compound, theory, remark, log10 of an upper bound on the high-pressure-limit rate coefficient in cm³ molecule⁻¹ s⁻¹ at 100 °C, log10 of an upper bound on the high-pressure-limit rate coefficient in cm³ molecule⁻¹ s⁻¹ at 200 °C, log10 of an upper bound on the high-pressure-limit rate coefficient in cm³ molecule⁻¹ s⁻¹ at 300 °C, log10 of an upper bound on the high-pressure-limit rate coefficient in cm³ molecule⁻¹ s⁻¹ at 400 °C
gas-phase conversion of In(OH)F₂ to In(OH)₂F via protonolysis by H₂O with release of HF, collision-limit rate theory on PBE0-D3(BJ)//ωB97X-D3(BJ), "the same calculation in ωB97M-V missed its lab check on rates; no saddle was found, and the real rate may be far lower", -12.9, -12.3, -11.8, -11.4
gas-phase ligand-exchange reaction CrO₂Cl₂ + AlI₃ → CrO₂ClI + AlClI₂, collision theory for hard spheres 5 Å across, "not checked against measurements; no saddle was found, and the real rate may be far lower; a second search found a slower path, over a saddle", -9.7, -9.6, -9.6, -9.6
gas-phase ligand-exchange reaction MoCl₅ + In(CH₃)₃ → Mo(CH₃)Cl₄ + In(CH₃)₂Cl, collision theory for hard spheres 5 Å across, "not checked against measurements; no saddle was found, and the real rate may be far lower", -9.7, -9.6, -9.6, -9.5
the gas-phase ligand exchange Hf(CH3)F3 + Al(CH3)3 → Hf(CH3)2F2 + Al(CH3)2F, collision-limit rate theory on r2SCAN-D4//ωB97X-D3(BJ), "not checked against measurements; no saddle was found, and the real rate may be far lower; the pair may be trapped as a complex", -12.2, -11.4, -10.9, -10.5
the gas-phase ligand exchange TiH2I2 + SiH4 → TiH3I + SiH3I, collision-limit rate theory on PBE0-D3(BJ)//ωB97X-D3(BJ), "not checked against measurements; no saddle was found, and the real rate may be far lower; the pair may lose H2 instead", -25.9, -22.2, -19.8, -18.0
gas-phase conversion of HfF₄ to Hf(CH₃CH₂O)F₃ via protonolysis by CH₃CH₂OH with release of HF, collision-limit rate theory on r2SCAN-D4//ωB97X-D3(BJ), "the same calculation in ωB97M-V missed its lab check on rates; no saddle was found, and the real rate may be far lower", -13.8, -12.9, -12.3, -11.9
gas-phase ligand-exchange reaction TaH₃Br₂ + AlH₃ → TaH₄Br + AlH₂Br, collision-limit rate theory on CCSD(T)//ωB97X-D3(BJ), "not checked against measurements; no saddle was found, and the real rate may be far lower; the pair may be trapped as a complex", -16.2, -14.5, -13.4, -12.6
gas-phase conversion of ScBr₃ to Sc(OOH)Br₂ via protonolysis by H₂O₂ with release of HBr, collision-limit rate theory on ωB97M-V//ωB97X-D3(BJ), "this method missed its lab check on rates; no saddle was found, and the real rate may be far lower", -9.4, -9.4, -9.3, -9.3